Q: What does r²SCAN+rVV10//rev-vdW-DF2 give for NH2 adsorbed on Ru(0001) precovered with 1.3 dmbd per nm² (1.59 nm² cell, dmbd: 2,3-dimethylbutadiene) (remark: the same calculation in rev-vdW-DF2 missed its lab check on clean surfaces; the clean surface's cell may differ in width)?
A: The E<sub>ads</sub> − E<sub>ads</sub>(clean surface), positive if weaker is 0.14 eV.

Task: estimate the rev-vdW-DF2 result for MoO<sub>2</sub>F<sub>2</sub> adsorbed on Mo(110) with an H precoverage of 10.7 nm⁻² (supercell area of 1.12 nm²) (remark: this method missed its lab check on clean surfaces; it may split as it lands).
Answer: E<sub>ads</sub> − E<sub>ads</sub>(clean surface), positive if weaker 0.48 eV

Task: estimate the RPBE//rev-vdW-DF2 result for Ir(CH<sub>2</sub>CHCH<sub>2</sub>)<sub>3</sub> adsorbed on Ir(111) with a precoverage of 3.7 CH<sub>3</sub>C nm⁻² (supercell area of 1.61 nm²) (remark: the same calculation in rev-vdW-DF2 missed its lab check on clean surfaces; it binds differently on the clean surface).
Answer: E<sub>ads</sub> − E<sub>ads</sub>(clean surface), positive if weaker 0.82 eV

Task: estimate the optB88-vdW//rev-vdW-DF2 result for Rh(cyclo[CCHCHCHCH])(CO)2 adsorbed on Rh(111) precovered with 5.7 CO per nm² (supercell area of 1.57 nm²) (remark: the same calculation in rev-vdW-DF2 missed its lab check on clean surfaces; a ligand is bound by another atom than usual).
Answer: E<sub>ads</sub> − E<sub>ads</sub>(clean surface), positive if weaker 0.09 eV